First-principles data

Calculations on SrP6 (space group Pm-3m) with optB88-vdW yield a mean atomic volume of 29 Å³/atom.